Task: estimate the r²SCAN result for NdZnPO [R-3m, No. 166].
Answer: misfit strain for the best symmetry-preserving match to Si(111) 3.3 %, minimum matching area on Si(111) within 2% lattice mismatch 167 Å², epitaxial strain on Si(111) (best simple symmetry-preserving lattice match) 3.3 % and strain ε at the optimal simple lattice match with Si(111) 3.3 %